Computed values

* CdRhSi$_{2}$ (P4/nmm), at the lattice parameters of ZnRhSi$_{2}$: DFT (r2SCAN) density of states within about 0.2 eV of the Fermi level 0.255 states/eV per atom
* SnSiP$_{2}$ (I$\bar{4}$2d): DFT-LDA density of states within about 0.2 eV of the Fermi level 0.142 states/eV per atom